First-principles data

single Mo adatom on a pseudomorphic Ru monolayer on Mo(110) by r²SCAN+rVV10 (remark: this method missed its lab check on metal adatoms; the added element's arrangement is assumed) => energy of adsorption from the free atom (negative for stable adsorption) -5.110 eV
individual Si atom on the (0001) surface of Co by RPBE (remark: not checked against measurements) => energy of adsorption from the free atom (negative for stable adsorption) -4.350 eV
one Cu adatom on the Rh(111) surface biaxially compressed by 3% by r²SCAN+rVV10 (remark: this method missed its lab check on metal adatoms; the slab's magnetism may be an artefact) => energy of adsorption from the free atom (negative for stable adsorption) -3.417 eV
individual O atom on the (111) surface of Ir by r²SCAN+rVV10 (remark: not checked against measurements) => energy of adsorption from the free atom (negative for stable adsorption) -4.705 eV
isolated Ru adatom on Ru(0001) with in-surface In at a concentration of 1/4 ML by PBEsol (remark: the same calculation in r2SCAN+rVV10 missed its lab check on metal adatoms; the added element's arrangement is assumed) => energy of adsorption from the free atom (negative for stable adsorption) -6.195 eV
a single Cu adatom on Cu(100) with a quarter monolayer of O by PBEsol (remark: the same calculation in r2SCAN+rVV10 missed its lab check on metal adatoms; the added element's arrangement is assumed) => energy of adsorption from the free atom (negative for stable adsorption) -3.039 eV
a single Al adatom on Si(111), with one Cl on each top Si atom by r²SCAN+rVV10 (remark: this method missed its lab check on metal adatoms; may depend on the cell and k-mesh) => energy of adsorption from the free atom (negative for stable adsorption) -1.554 eV
a single Co adatom on Ta(110) with Al in a quarter of its top layer by PBEsol (remark: the same calculation in r2SCAN+rVV10 missed its lab check on metal adatoms; the added element's arrangement is assumed) => energy of adsorption from the free atom (negative for stable adsorption) -5.458 eV
isolated Cu adatom on W(110) with 25% Cr in the top layer by RPBE (remark: the same calculation in r2SCAN+rVV10 missed its lab check on metal adatoms; the slab's magnetism may be an artefact; the added element's arrangement is assumed) => energy of adsorption from the free atom (negative for stable adsorption) -3.151 eV
lone Rh ad-atom directly on ZrN(100), with no layer in between by RPBE (remark: the same calculation in r2SCAN+rVV10 missed its lab check on metal adatoms; the program warned about an electronic state) => energy of adsorption from the free atom (negative for stable adsorption) -3.950 eV